DFT results

Crystal & Space group & Functional & Elastic tensor component C$_{44}$ [GPa] & Orientationally averaged unscreened plasma frequency [eV] & Product of resistivity and electron mean free path, averaged over directions [10⁻¹⁶ Ω m²] & Poisson's ratio (Hill) & Longitudinal wave velocity of the polycrystalline aggregate [km/s] & Polycrystalline transverse sound velocity [km/s] \\
\hline
MgRuPtAl & F-43m & PBEsol & 109.5 & 5.981 & 10.78 & 0.262 & 5.521 & 3.134 \\